Computed values

Compound	System	Method	Remark	¹⁷O quadrupolar coupling constant C_Q [MHz]
low-density amorphous structure of InGaZnO₄ at 5.53 grams per cubic centimetre	O atom (bonded to 2 In and 1 Zn; 3.02 Å from the defect) at an O vacancy (charge 0; the missing O was bonded to 2 In and 1 Ga; nearest metals In at 1.5 Å, In at 2.0 Å, Ga at 2.9 Å, Ga at 3.2 Å and In at 3.2 Å)	HSE06 on r²SCAN geometries	such values missed their lab check; a learned potential made the glass	5.43